First-principles data

Q: What does GGA-PBEsol give for a kink in the A-type step on the (111) surface of Cu [Fm-3m] (unreconstructed, from the vicinal (659) surface with kinks 8.8 Å apart and terraces 8.3 Å wide) (remark: the same calculation in r2SCAN+rVV10 missed its lab check)?
A: The average thermal kink spacing estimated at 25 °C for non-interacting kinks is 36 nm.